Simulation summary

Compound  Case  Method  Remark  lg(k/s⁻¹) for passage over the barrier from the adsorbed state at 100 °C  lg(k/s⁻¹) for passage over the barrier from the adsorbed state at 200 °C  lg(k/s⁻¹) for passage over the barrier from the adsorbed state at 300 °C  lg(k/s⁻¹) for passage over the barrier from the adsorbed state at 400 °C
α-cristobalite SiO2(101) with a single-silanol surface concentration of 4.9 × 10¹⁴ cm⁻²  reaction La-O-H* + LaCp3 → La-O-La(C5H5)2* + CpH (next cycle's ligand exchange; following O-H* + LaCp3 → O-La(C5H5)2* + CpH and then O-La(C5H5)2* + H2O → O-La(C5H5)(OH)* + CpH and then O-La(C5H5)(OH)* + H2O → O-La(OH)2* + CpH; the grafted La is bonded to two O and two OH of the surface), in-plane supercell area of 1.63 nm²  transition-state theory on RPBE//r2SCAN+rVV10  r2SCAN+rVV10 missed its lab check on barriers; a higher saddle may lie on the way; the reference surface relaxed to a lower form; the starting fragment isn't quite the equation's  -0.4  2.5  4.3  5.6